Calculated properties

Compound, Symmetry, Method, Remark, Mixing energy relative to MgSc and MgAg in the Pm-3m structure [meV atom⁻¹]
Mg4Sc3Ag, Im-3m, SevenNet-l3i5 (machine-learned potential), doubtful: the cell and its end members may not have kept one structure, 71.24